DFT results

Formula  Space group  Case  Method  Remark  Result  experiment
KAlS2  I-42d, no. 122  -  MN15-L  -  electron band mass 0.35 m_e  -
TiPtGe  P-6m2, no. 187  -  HSE06 hybrid DFT  -  lowest zone-centre optic mode frequency (negative when imaginary) 100.3 1/cm  -
BaPtSb2  P2/m, no. 10  -  HSE06 hybrid DFT  without LO-TO splitting  highest optical phonon frequency at Γ 184 1/cm  -
ZnAl2Se4  I-42m  -  HSE06 hybrid DFT  -  calculated direct band gap 3.116 eV  ZnAl2Se4 (I-4): band gap = 3.68 eV (single crystal, 10 K, direct, from A exciton series limit, E||c, excitonic reflection spectra)
Sc2InN3  P-3m1  at 2 GPa  GW (G0W0 from PBE)  -  calculated VBM–CBM gap 2.1 eV  -
GaMoO4F  P4/nmm, no. 129  -  HSE12s  -  calculated direct band gap 5.098 eV; harmonic mean of the directional hole effective masses 2.267 m_e; polycrystalline shear modulus in the Voigt-Reuss-Hill approximation 51.37 GPa; isotropic Young's modulus in the Voigt–Reuss–Hill (VRH) scheme 132.9 GPa; elastic stiffness constant C11 246.8 GPa; elastic stiffness constant C12 84.84 GPa  -
HfSiO4  I4_1/amd, no. 141  -3% biaxial strain parallel to (001)  DFT (PBEsol)  -  calculated VBM–CBM gap 5.5 eV  unstrained HfSiO4 (amorphous): band gap = 6.0 eV
Mg3PtSi3Ge2  P-62m, no. 189  -  PET-OMAD-S (machine-learned potential)  -  lowest zone-centre optic mode frequency (negative when imaginary) 37.07 1/cm  -
GeCl2  P2_12_12_1, no. 19  -  LDA (VWN)  -  calculated VBM–CBM gap 2.4 eV  -
Mn2FeSi  F-43m, no. 216  using the Mn2FeGe cell parameters  r²SCAN+rVV10  -  DOS within ~0.2 eV of E_F 0.546 states/eV per atom; mean magnitude of the group velocity on the Fermi surface 3.588 10⁵ m/s; electron spin polarization in an energy window around E_F 15.92 %; max. atomic spin moment m_s 3.385 μ_B  -
CaMg2Pt2  I4/mmm, no. 139  -  r2SCAN meta-GGA  -  DOS within ~0.4 eV of E_F 0.319 states/eV per atom  -
Cu2HgSnSe2Te2  C2  -  DFT-LDA  doubtful: it includes the strain energy of another functional's geometry  heat of formation -0.2 eV/atom  -
Ag2MnPbTe4  I-42m, no. 121  -  DFT (PBEsol)  without LO-TO splitting  highest optical phonon frequency at Γ 230 1/cm  -
Sr2Co6Al3Ga  P-6m2  -  r2SCAN meta-GGA  -  atomic volume 16 Å³ per atom  -
WMoPt2  P4/mmm, no. 123  using the WMoRh2 cell parameters  SOGGA  without LO-TO splitting  highest optical phonon frequency at Γ 254 1/cm  -
ZnSnPAs  I212121  -  DFT (PBEsol)  -  electron band mass 0.03 m_e  -